First-principles data

Formula	System	Theory	Remark	Result
F-terminated Si₀.₅Ge₀.₅(100)-(2×1) with one F per dimer atom	etch step (*Ge)2(*GeF)SiF + H(g) → (*Ge)(*GeF)SiHF + *Ge• (H• breaking the Si-Ge back bond, from the Si side), at a site with one Si that starts bonded to F at 1.59, Ge at 2.38, Ge at 2.38 and Ge at 2.46 Å, whose 2.38 Å bond breaks, 1.22 nm² cell	r2SCAN+rVV10	one random arrangement of the alloy	ΔE_ZPE for forming the product from the separated reactants 0.20 eV
amorphous-phase Al₂SiO₅	reaction Si-O + NH3 → Si-NH2 + H-O of one molecule with one Si-O bond, attack on Si in one SiO4 unit, breaking a representative 1.61 Å bond to the O that bridges 1 Si and 1 Al at 150°	r2SCAN+rVV10	a learned potential made the glass; other bonds change too; the attacked bond doesn't fully break	ΔZPE of reaction (vs. free molecule + bare glass) 0.15 eV
otherwise H-covered 3C-SiC(001)-2×1	reaction C2H2(g) → C2H2* (addition to dangling bonds; one C atom bonds to each site) at the two atoms of one dimer (bare Si and bare Si), surface cell area 1.52 nm²	r2SCAN+rVV10	-	difference in zero-point energy between the product and the separated reactants (product minus reactants) 0.17 eV
otherwise H-covered Si(001)-2×1, strained by −3.0% in its plane	reaction Cl* + H* → HCl(g) (recombinative desorption) at the two atoms of one dimer (Si-Cl and Si-H), 2.22 nm² cell	r2SCAN+rVV10	-	change in the reaction energy on including ZPE, with the products fully separated -0.08 eV
otherwise H-capped Ge(001)-(2×1) slab in which one As replaces the other atom of the first atom's dimer	reaction Cl* + H* → HCl(g) (recombinative desorption) at neighbouring atoms of two dimers in one row (Ge-Cl and Ge-H), As without H, 2.56 nm² supercell	r2SCAN+rVV10	-	change in the reaction energy on including ZPE, with the products fully separated -0.06 eV
Al(111) with 0.9 Cl/nm² on the terrace	etch step *AlCl + *Cl → AlCl2(g) (the Al is an adatom, and takes Cl from the terrace), surface unit cell of 1.10 nm²	r2SCAN+rVV10	the open-shell product is less sure	ZPE correction to the reaction energy with products fully separated -0.02 eV
amorphous-phase Zn₂SiO₄	reaction Si-O + H2O → Si-OH + H-O of one molecule with one Si-O bond, reaction at Si in 4-fold O coordination, cleaving a representative 1.62 Å bond to O that is linked to 1 Si and 2 Zn at 120° and 141° to the cleaved bond	r2SCAN+rVV10	a learned potential made the glass; other bonds change too; the attacked bond doesn't fully break	ΔZPE of reaction (vs. free molecule + bare glass) 0.09 eV
fluorinated bixbyite In2O3(111), with 3.4 F per nm²	ligand transfer F* + SOCl2 → Cl* + SOFCl, which hands Cl to a top In atom (originally bonded to 3 O and 3 F), 1.78 nm² cell	r2SCAN+rVV10	the product has a lower form	difference in zero-point vibrational energy between the separated products and the separated reactants 0.03 eV
W(110) with 0.9 Br per nm² on its terrace	etch step *WBr3 + *Br → WBr4(g) (the W is an adatom, and takes Br from the terrace), 1.13 nm² cell	r2SCAN+rVV10	the initial surface has a lower form; the open-shell product is less sure	ZPE correction to the reaction energy with products fully separated -0.02 eV
amorphous-phase InGaZnO₄	reaction Zn-O + H2O → Zn-OH + H-O of one molecule with one Zn-O bond, at one 2.06 Å bond picked as typical, with the attacked Zn bonded to 5 O, and the leaving O to 1 Ga, 1 Zn and 2 In at angles of 95°, 104° and 125° to the bond	r2SCAN+rVV10	a learned potential made the glass; other bonds change too; the molecule falls apart with no barrier; includes a lasting rearrangement of the glass	ΔZPE of reaction (vs. free molecule + bare glass) 0.13 eV
hydroxylated tetragonal SrTiO3(001), SrO-ended, with 3.3 OH that bridge two Sr and 3.3 lattice OH per nm²	etch step HCl(g) → Cl (on 2 Sr) + H (on 1 OH) (HCl splitting its H-Cl bond, starting over Sr and O), 1.21 nm² cell	r2SCAN+rVV10	the surface is metastable, as it has a lower form	reaction ZPE change, ΔZPE_rxn (product minus separated reactants) 0.15 eV
Nb(110) with 3.3 F per nm² on its terrace	etch step *NbF + *F → NbF2(g) (the Nb is an adatom, and takes F from the terrace), 1.23 nm² cell	r2SCAN+rVV10	the open-shell product is less sure	ZPE correction to the reaction energy with products fully separated -0.05 eV
uncovered Co(0001) surface	etch step XeF2(g) → F (on 3 Co) + XeF (on 2 Co) (XeF2 breaking its Xe-F bond), surface unit cell of 0.84 nm²	r2SCAN+rVV10	-	reaction ZPE change, ΔZPE_rxn (product minus separated reactants) 0.00 eV
bare wurtzite ZnO(10-10)	reaction SiMe3(NMe2) → SiMe3* + NMe2* (dissociative adsorption), 1.34 nm² cell	r2SCAN+rVV10	a structure isn't fully relaxed; charge probably enters the slab's conduction band, so it's sensitive to the k-mesh and method	difference in zero-point energy between the product and the separated reactants (product minus reactants) -0.02 eV
Ru(0001) with 1.0 Cl per nm² on its terrace	etch step *RuO3 + *Cl → RuO3Cl(g) (the Ru is an adatom, and takes Cl from the terrace), 1.01 nm² cell	r2SCAN+rVV10	the open-shell product is less sure	ZPE correction to the reaction energy with products fully separated -0.04 eV
aminated monoclinic HfO2(001), with 3.8 bridging NH2 and 3.8 bridging OH per nm²	etch step *Hf + *OH + HF(g) → *Hf-F + H2O(g) (HF turning OH into H2O), 1.06 nm² cell	r2SCAN+rVV10	other bonds change too; the surface is metastable, as it has a lower form	difference in zero-point vibrational energy between the separated products and the separated reactants 0.00 eV